Computed values

At the DFT-r2SCAN level, Y3Ag3Si2Ge (P-62m) shows a D(E) averaged from about 0.2 eV below to about 0.2 eV above EF of 0.132 states/eV per atom.
At the DFT-HSE06 level, Mg₂SiO₄ (I4₁/amd, no. 141) shows a calculated largest energy gap near the Fermi level of 6.998 eV and a calculated E_LUMO − E_HOMO of 6.998 eV. Experimentally, Mg2SiO4 (forsterite, Pnma) has an optical gap of 7.5 eV (single crystal, onset of absorption, possibly excitonic, band gap may be higher, optical transmission).
At the DFT-r2SCAN level, a barium-for-strontium substitution (Ba_Sr) in strontium calcium tungsten nitride (SrCa₂WN₄) (Pmn2₁, no. 31) (1 in 4) shows a substitution energy of 0.3 eV.
According to DFT-r2SCAN, the (001) face of silver gold telluride (AgAuTe) (C2/m, no. 12) (16.7 Å film) has a surface energy per unit area of 0.3 J/m^2.
According to DFT-HSE06, a magnesium-for-silver substitution (Mg_Ag) in calcium silver zinc silicide (CaAgZnSi₂) (I4̄m2, no. 119) (1 in 5) has a D(E) averaged from about 0.4 eV below to about 0.4 eV above EF of 0.150 states/eV per atom.
According to r2SCAN+SOC, the (101̄0) face of rubidium thallium iodide (RbTlI₂) (R3̄m, no. 166) (7.2 Å film) (remark: doubtful: it includes the strain energy of another functional's geometry) has a surface energy per unit area of 0.2 J/m^2.
At the DFT-HSE06 level, ordered NbW₀.₈Mo₀.₂ (P4/mmm, no. 123) (remark: doubtful: it includes the strain energy of another functional's geometry) shows a ΔEf of -0.1 eV atom⁻¹.
At the DFT-HSE06 level, the V-W-Ru compound V₃WRu₂ (Cmmm, no. 65) shows a calculated band gap Eg of 0.0 eV.
At the r2SCAN+rVV10 level, a 2D sheet of CdI2-type SiS₂ (1 layer) shows an effective mass of electrons of 0.27 mₑ.
According to MS2, Pb₂SiGeO₆ (Fm3̄m, no. 225) has a ΔEf of -1.7 eV atom⁻¹.
At the DFT-PBEsol level, potassium copper hydride (KCuH₂) (I4̄2d, no. 122) shows a static εr of 10.
According to HSE12s, the (101) surface of AuPb3 (I-42m) (8.0 Å film) (remark: doubtful) has a D(E) averaged from about 0.2 eV below to about 0.2 eV above EF of 0.387 states/eV per atom.
According to DFT-r2SCAN, the (112̄0) face of Zr₄CuC₂N (R3̄m, no. 166) (8.2 Å film) has a D(E) averaged from about 0.2 eV below to about 0.2 eV above EF of 0.409 states/eV per atom.
At the DFT-r2SCAN level, the (110) face of LuFeNO (P4/mmm, no. 123) (9.2 Å film) shows a magnetic moment of 1.0 μB/atom.
At the DFT-r2SCAN level, a cobalt-for-platinum substitution (Co_Pt) in Ta-Mo-Ru-Pt compound TaMoRu₃Pt₃ (P6̄m2, no. 187) (1 in 9) shows a length of lattice vector a of 5.519 Å, a cell length c of 4.401 Å, a doped-site bond distance d_avg, averaged over the 12 nearest neighbours of 2.699 Å and a per-atom volume change ΔV/V0 of -1.271 %.
At the DFT-HSE06 level, the (101) surface of Y2ScAu2 (P4/mbm) (11.8 Å film) shows a vacuum work function of 3.2 eV.